Simulation summary

crystal, symmetry, functional, heat of formation [eV per atom]
Zn3Al2Te6, R3, HSE06, -0.59
orthorhombic Ba₂MgAsP, Cmc2₁, r²SCAN, -1.24